Computed values

With BEEF-vdW, we obtain for neutral antisite Ir on the In sublattice in IrZnIn2 (P63/mmc, no. 194) (calculated in a cell of 32 atoms) an average DOS within approximately ±0.4 eV of the Fermi level of 0.336 states/eV per atom.
With PBE0, we obtain for a neutral O vacancy defect (site 5 of 6) in CuZn2WO6 (P1, no. 1) (calculated in a cell of 30 atoms) (remark: doubtful: the result may owe much to the strain of another method's geometry) a calculated maximum gap around the Fermi energy of 1.970 eV and a calculated E_gap (HOMO-LUMO) of 1.970 eV.
Calculations on the (100) surface of KAg3Te2 (C2/m) (15.7 Å film) with TM yield an IP of 3.96 eV.
Calculations on a neutral Pt vacancy defect (next to 2 Ga, 8 Pt and 2 Y) in YPt6Ga (P4/mmm, no. 123) (calculated in a cell of 32 atoms) with r²SCAN yield an average outward breathing displacement of the defect's nearest neighbours of -0.066 angstrom and a largest atomic shift in the host crystal of 0.217 angstrom.
With GGA-PBEsol, we obtain for a (110) film of ZrPd2In (around 7 angstroms thick, outermost indium swapped out for aluminum) a mean distance to the closest neighbouring atom of 2.729 angstrom, a vertical distance between the top and bottom atoms of 4.809 angstrom and a substituent–host NN distance in the slab of 2.750 angstrom.
Calculations on the TiPdNiSn (110) surface (F-43m, no. 216) (6.6 Å thick) with r2SCAN+rVV10 yield an average DOS within approximately ±0.2 eV of the Fermi level of 0.886 states/eV per atom.
Calculations on ScCoTiSi2 (C2/m) with HSE12s yield an average DOS within approximately ±0.4 eV of the Fermi level of 0.317 states/eV per atom.
With r²SCAN, we obtain for a neutral Ni vacancy in Hf2NiSi2 (P4/mbm) (30-atom cell) an average outward breathing displacement of the defect's nearest neighbours of -0.019 angstrom and a largest atomic shift in the host crystal of 0.027 angstrom.
With r²SCAN, we obtain for the Nb5Mo4Cu (110) surface (P4/mmm, no. 123) (9.1 Å thick) a work function φ of 4.51 eV.
With r²SCAN, we obtain for ZrNbMn4 (P-3m1, no. 164) (remark: doubtful) a magnetic moment of 0.71 μ_B/atom.
Calculations on YRh4Si2 (P42/mnm, no. 136) with r2SCAN+SOC yield an average DOS within approximately ±0.4 eV of the Fermi level of 0.597 states/eV per atom.
Calculations on Sr4TaNb3O14 (Amm2, no. 38) with r²SCAN (remark: doubtful) yield a harmonic mean of the directional hole effective masses of 3.035 mₑ.
Calculations on Sr-site Ca in SrMg2Bi2 (P-1, no. 2) (1 out of 5) with HSE yield a calculated maximum gap around the Fermi energy of 0.479 eV and a calculated E_gap (HOMO-LUMO) of 0.479 eV.
With MACE-MPA-0 (machine-learned potential), we obtain for Hg-site Ga in ordered Hg0.25Zn0.75Se (P3m1, no. 156) (1 out of 4) a substitutional energy of -0.83 eV.
Calculations on LaTaN2O (Fmmm, no. 69) with r²SCAN yield a volume of 13.2 Å^3/atom.
With v2-sregTM, we obtain for Pd9Cu2Bi (P4/mmm, no. 123) an average DOS within approximately ±0.4 eV of the Fermi level of 0.828 states/eV per atom.